Computed values

HSEsol run on Mo2RuTe4(100) surface (space group No. 2), 13.8 Å film finished: IP = 4.9 eV
r2SCAN+SOC run on TiNbCo6 (space group P-6m2) finished: electronic DOS in a window of about ±0.4 eV centered on the Fermi energy = 1.046 states/eV per atom
PET-OMat-S (machine-learned potential) run on AlPSiS, neutral Si(Al) center in a sheet, 48-atom cell, from the pure elements finished: formation enthalpy = 1.8 eV
PET-OMat-S (machine-learned potential) run on Zr3TaW8 (space group No. 156) finished: isotropic aggregate VS = 2.246 km s⁻¹, ΘD (elastic) = 284.4 K
r2SCAN+rVV10 run on Ca2Mg3Pd (space group R-3m), Zn substituting for Mg, 16.7% Zn finished: electronic DOS in a window of about ±0.4 eV centered on the Fermi energy = 0.571 states/eV per atom
GGA-PBEsol run on Co2NiCu3 (space group No. 156), Ga(Ni) center (next to 6 Cu and 6 Ni), 16.7% Ga finished: a-axis lattice constant = 2.473 angstrom, cell parameter along the c axis = 24.77 angstrom, mean distance between the dopant and its 12 nearest neighbours = 2.511 angstrom, change in average atomic volume = 0.835 %
r2SCANh run on AcSCl (space group No. 216), Br(Cl) center, 1 in 16 finished: computed widest band gap in the vicinity of the Fermi level = 4.625 eV, computed occupied-unoccupied gap = 4.625 eV
MACE-MPA-0 (machine-learned potential) run on In2CrAlO6 (space group No. 146) finished: B0 = 181 GPa
PBEsol+DMFT run on full-Heusler MnRu2Sb, Cr(Mn) center, 1 in 8 finished: maximum dynamically screened moment of a d shell in the paramagnetic state = 3.689 μ_B, largest unscreened (instantaneous) d-shell local moment = 3.823 μ_B
MVS run on L12 VIr3, As(Ir) center, 16.7% As finished: electronic DOS in a window of about ±0.4 eV centered on the Fermi energy = 0.712 states/eV per atom, degree of spin polarisation around EF = 55.79 %, M_tot per cell = 2.128 μ_B, largest atomic spin magnetic moment = 1.158 μ_B
BLYP run on FeCo2NiB4 (space group No. 6), Ga(B) center (site 3 of 4), 1 in 16 (remark: doubtful: it includes the strain energy of another functional's geometry) finished: substitution energy = 2.8 eV
GGA-PBEsol run on Pt2PdIn4, (10-11)-oriented film, about 7 Å thick (on the ordered crystal's own axes), with Al for the outermost In finished: average distance from each atom to its closest neighbor = 2.562 angstrom, thickness between the outermost atoms = 4.343 angstrom, distance from a substituent to the closest unsubstituted atom of the slab = 2.497 angstrom
GGA-PBEsol run on CaCuPtGe2(100) surface (space group No. 119), 8.4 Å film finished: work function Φ = 4.0 eV
HSE run on BaAl4SeS6 (space group P1), far pair (remark: doubtful: the reference from which the result counts may be unsound) finished: energy of the pair relative to the two isolated defects = -0.042 eV
HSE run on Fe2Ir3RhPt3 (space group No. 8) (remark: not the ground state; doubtful) finished: formation energy referenced to the C2/m phases of Fe2Ir4Pt3 and Fe2Rh4Pt3 = -0.119 meV/atom
SOGGA run on ZrCuAl (space group No. 187), neutral V(Zr) center (site 2 of 2), 36-atom cell finished: electronic DOS in a window of about ±0.4 eV centered on the Fermi energy = 0.707 states/eV per atom
LDA run on InSbTe3 (space group P2/m) finished: electronic DOS in a window of about ±0.2 eV centered on the Fermi energy = 0.349 states/eV per atom
GGA-PBEsol run on Hf5C4N (space group No. 12), neutral O(i) center, 30-atom cell finished: electronic DOS in a window of about ±0.4 eV centered on the Fermi energy = 0.167 states/eV per atom
SOGGA run on kotulskite (palladium monotelluride) (space group No. 194), (10-10)-oriented surface, 7.2 Å film finished: electronic DOS in a window of about ±0.2 eV centered on the Fermi energy = 0.518 states/eV per atom
GGA-PBEsol run on La6SiGe2Se3 (space group No. 12), neutral V(Ge) center, 36-atom cell (remark: doubtful) finished: M_tot per cell = 0.462 μ_B, largest atomic spin magnetic moment = 0.019 μ_B
GGA-PBEsol run on BaAgSi (space group P63/mmc), (11-20) surface, 10.9 Å film finished: surface energy = 0.8 J/m^2
HSE run on BaHf4S8 (space group R-3m), neutral S vacancy (site 2 of 2), 26-atom cell, from the pure elements (remark: doubtful: it includes the strain energy of another functional's geometry) finished: formation enthalpy = 4.4 eV
PET-MAD-S 1.6 (machine-learned potential) run on Hf2TaRu (space group No. 123) finished: B0 = 149 GPa
GGA-PBEsol run on RbCsAu4P2 (space group No. 22) finished: absorption edge at α = 10 μm⁻¹ = 1.310 eV, R(589 nm) = 39.34 %, index of refraction n for 589 nm light = 2.905, extinction coefficient κ (λ = 589 nm) = 1.977, index of refraction n for 193 nm light = 1.541, extinction coefficient κ (λ = 193 nm) = 1.174